Simulation summary

Crystal, Space group, Method, Remark, Formation enthalpy [eV per atom]
Ti6BC3, No. 38, LDA, -, -0.63
RuAl2, Fddd, PET-OMat-S (machine-learned potential), -, -0.66
P4S3Se3, No. 8, PBE+D3(BJ), -, -0.07
MoRu2Al, No. 225, r2SCAN+SOC, doubtful: it includes the strain energy of another functional's geometry, -0.35
SrGeN2, P4/nmm, AM05, -, -0.58
BaBiS2F, No. 129, r2SCAN, doubtful: it includes the strain energy of another functional's geometry, -1.98
SnSi4C5, No. 160, r2SCAN, doubtful: it includes the strain energy of another functional's geometry, -0.02
ThCu2H2, No. 191, r2SCAN, -, -0.28